Q: What does PBEsol ΔSCF on r2SCAN+rVV10 geometries give for a C atom (bonded to 3 H and Al) of intact adsorbed AlMeCl2 on amorphous Al2O3 with 7.2 OH per nm² (coverage 0.90 per nm²) (remark: not checked against measurements; one small patch, and a learned potential made the glass; the surface is metastable, as it has a lower form)?
A: The core-level C 1s binding-energy shift (relative to C bonded to 3 H and Al in gaseous AlMeCl2) is -1.66 eV.

Q: What does HSE06 on r2SCAN geometries give for an In atom (bonded to 6 O at 2.10 to 2.34 Å) in amorphous In-Ga-Zn oxide (In:Ga:Zn = 3:1:2) (defect-free, quenched sample 3) (remark: such values missed their lab check, which had only other elements; a learned potential made the glass; the sign means little, as η is near 1)?
A: The ¹¹⁵In quadrupole coupling C_Q (eQV_zz/h) is -255 MHz.

Task: estimate the r2SCAN + T-matrix and Boltzmann transport result for the H_N defect in aluminum nitride (AlN) (+2 charge state, excluding phonon scattering by free carriers, isotropic average) (remark: this method missed its lab check on dopants that give free carriers; the defect's scattering is probably a little low).
Answer: κph (T = 300 K, n_def = 1 × 10¹⁷ cm⁻³) 344 W m-1 K-1, lattice thermal conductivity at room temperature for a defect concentration of 1 × 10¹⁸ cm⁻³ 337 W m-1 K-1, lattice thermal conductivity at room temperature for a defect concentration of 1 × 10¹⁹ cm⁻³ 290 W m-1 K-1, phononic thermal conductivity at room temperature with 1 × 10²⁰ defects per cubic centimeter 165 W m-1 K-1 and kL (300 K, defect conc. 1e21 cm⁻³) 63.7 W m-1 K-1

Q: What does HSE06 hybrid DFT give for a Si dangling bond (backed by three N) with Sb in place of the Si near the interface of SiO2 on Si3N4 (6.8 Å into the amorphous Si3N4 from interface 1) (remark: one site in one model)?
A: The total spin magnetisation in charge state -1 is 1 μ_B, the shortest bond distance from the Sb atom, to a neighbouring N, charge state -1 is 2.099 angstrom, the partial charge of the antimony atom from intrinsic atomic orbitals, charge state -1 is 0.85 e and the Hirshfeld spin on the main spin-bearing atom, Sb, q = -1 is 0.52 μ_B.

Task: estimate the ωB97M-V/SMD//B3LYP-D4 result for the aqueous cleavage of the Mo-O bond of MoO2(OH)-OMoO2OH (a cluster model of MoO3) by HF with H3O⁺ (3 further explicit waters, etchant at 1 mol/L, its parts already together, a path on which the metal first binds the new group) (remark: this method missed its lab check; the change with temperature is unreliable; rough, as its top isn't a saddle; B3LYP-D4 and ωB97M-V disagree, so the saddle may be misplaced; the metal has fewer neighbors than in many solids, so may react far more easily than its film; the metal may hold too few waters; ωB97M-V's barriers on metals are below measured ones; forms with a further bridge, which can be much lower, were left out).
Answer: activation free energy at 80 °C (largest rise from the reactants or any earlier minimum) 48.8 kJ mol⁻¹ and decadic logarithm of the Eyring–Polanyi rate per bond in s⁻¹ at 80 °C with the pre-formed etchant complex at 1 mol dm⁻³ 5.6

Task: estimate the ωB97M-V//ωB97X-D3(BJ) result for the gas-phase ion-pair formation e⁻ + AsH(NHMe)2 → AsH(NHMe)⁻ + NHMe⁺ (rearranged) + e⁻ (remark: not checked against measurements).
Answer: thermodynamic threshold (T = 0 K) 7.67 eV

Q: What does HISS give for a regular Si-O bond near the interface of SiO2 on the polar faces of GaN (1.3 Å into the amorphous SiO2 from interface 1, the Ga face, (0001), of GaN against SiO2, total charge 0, reaction: among the atoms of Si-O + H2, a step that breaks Ga-O and H-H and forms Ga-H and O-H) (remark: one path at one site in one model; a more direct path may be much lower; not checked against measurements)?
A: The ETS relative to neutral site + H2(g) is 2.73 eV.

Q: What does DD-PBE0 on HSE06 geometries give for the (v_C + v_Si) complex in 4H-silicon carbide (4H polytype, charge 0, spin 1, on the hexagonal site of Si and the quasi-cubic site of C, about Cs symmetry, nucleus: Si with 4 C at 1.83 to 1.91 Å, 1.83 Å from the atom with the most spin, mean of 2 alike, the 2nd highest in isotropic coupling's size of 3 such) (remark: the ground state is unsure; the isotropic part lacks core polarization)?
A: The ²⁹Si isotropic hf coupling (Axx + Ayy + Azz)/3 is 11.3 MHz and the b(²⁹Si) (A∥ = a + 2b) is 0.12 MHz.

Task: estimate the r2SCAN-D4//ωB97X-D3(BJ) result for the gas-phase ion-pair process e⁻ + Mn(OH)(CO)3 → Mn(CO)3⁺ + OH⁻ + e⁻ (remark: not checked against measurements).
Answer: thermodynamic threshold (T = 0 K) 10.09 eV

Q: What does r2SCAN on r2SCAN+rVV10 geometries give for a slab model of the antipolar orthorhombic Pbca Hf0.5Zr0.5O2 (001) surface (free-standing, 6 cation layers) (indexed with a = 10.0 Å, b = 5.2 Å, c = 5.1 Å, alternating Hf/Zr layers, no adsorbates) (remark: not checked against measurements)?
A: The surface energy per unit area (mean of both faces) is 1.9 J m⁻², the relative energy ΔE referenced to monoclinic P21/c bulk is 554.5 meV per cation, the E_rel of the parent crystal (reference: bulk monoclinic P21/c) is 41.3 meV per cation and the absolute value of the vacuum-level discontinuity across the film is 0.00 eV.

Q: What does r2SCAN+rVV10 give for an inhibitor layer of butanal (bound by butanal → C4H7O* + H*) on clean (001) surface of C54-type TiSi2 (1.57 nm² surface unit cell, packing density 0.6 molecules/nm²) (remark: the slab has a lower form)?
A: The mean C-Ti bond length to the surface is 2.58 angstrom, the mean C-Si bond length to the surface is 2.01 angstrom, the mean O-Ti bond length to the surface is 1.87 angstrom, the mean Q_Bader of a molecule's largest adsorbed fragment is -1.78 e and the change in the cell's dipole moment from the uninhibited surface (positive if its positive end points outward) is 0.16 e Å.

Task: estimate the HSE06 hybrid DFT result for the Zn_Sb defect in orthorhombic antimony selenide (space group Pnma) (Wyckoff position 4c, coordinated by 6 Se at an average distance of 2.95 Å) (remark: not checked against measurements).
Answer: (+/-) level relative to the valence band maximum 0.43 eV and (+/-) level's depth below the conduction band minimum 1.03 eV

Task: estimate the r2SCAN meta-GGA result for polar orthorhombic (Pca21) HfO2 with Ce on 12.5% of the cation sites (stress-free, one quasi-random Hf28Ce4O64 cell, uniform polarization reversal with the polar and spacer layers swapping roles) (remark: the same calculation in r2SCAN+rVV10 missed its lab check; another path to the same state is lower; real films switch at far lower fields).
Answer: intrinsic switching field from the maximum slope of the energy path, forward 12.6 MV/cm and intrinsic coercive field for backward switching, from the steepest slope of the energy path 11.4 MV/cm

Task: estimate the transition-state theory on r2SCAN+rVV10 result for the reaction Hf(OiPr)4 → Hf(OiPr)3* + OiPr* (Hf(OiPr)4 = tetraisopropoxohafnium) at a full inhibitor layer of acetylacetone (enol) (bound by Hacac → C5H7O2* + ½ H2; 2.7 per nm²) on bare Cu(111) slab (1.48 nm² periodic slab, gas held at 10 Pa) (remark: not checked against measurements; an unconfirmed saddle; the inhibitors move aside, over an unknown barrier; with estimated vibrations).
Answer: Arrhenius activation energy of the surface reaction starting from the adsorbed state at 250 °C 0.59 eV, log10 of the prefactor of the reaction from the adsorbed state in s⁻¹ at 250 °C 13.1, log10 of the forward rate constant from the adsorbed state (s⁻¹) at 250 °C 7.5 and log10(forward TOF / s⁻¹) at 250 °C, without the back reaction 0.3

Task: estimate the transition-state theory with Eckart tunneling on ωB97M-V//ωB97X-D3(BJ) result for the gas-phase abstraction Ru(C2H5)Cp(CO)2 + H → Ru(CH3CH)Cp(CO)2 + H2 (remark: not checked against measurements).
Answer: log10 rate constant (cm3 molecule-1 s-1, 100 °C, high-P limit) -12.9, log10 rate constant (cm3 molecule-1 s-1, 200 °C, high-P limit) -12.5, log10 rate constant (cm3 molecule-1 s-1, 300 °C, high-P limit) -12.2 and log10 rate constant (cm3 molecule-1 s-1, 400 °C, high-P limit) -11.9

Task: estimate the r2SCAN on HSE06 geometries result for the (v_O + v_O) complex in monoclinic zirconia (space group P21/c) (charge -1, spin 1/2, on the O site with 4 Zr at a mean 2.21 Å and the O site with 4 Zr at a mean 2.21 Å, about Ci symmetry, nucleus: Zr with 6 O at 2.05 to 2.29 Å, 3.36 Å from the atom with the most spin, mean of 2 alike) (remark: hardly checked against measurements for such a metal; much of the isotropic part may be the PAW potential's error; the isotropic part is numerically unsure by about 3 MHz; the orbital term is left out, and may be large; the isotropic part lacks core polarization; in a test radical the isotropic part was over 25% off the all-electron value).
Answer: isotropic ⁹¹Zr HFCC 15.4 MHz